Computed values

formula & case & method & remark & infrared intensity (per cell, field normal to the surface) [km/mol] \\
\hline
(101) surface of α-cristobalite SiO2 with 4.9 Q³ silanols/nm² & band of the antisymmetric C-H stretch of CH3 bonded to Si (6 modes per cell) at the reacting site before the step O-SiMe3* + GaMe3 → O-GaMe2* + SiMe4 (earlier: SiMe3(NMe2) binds at O-H and loses NMe2 as HNMe2), cell area 1.6 nm² & PBEsol & not checked against measurements & 7.7 \\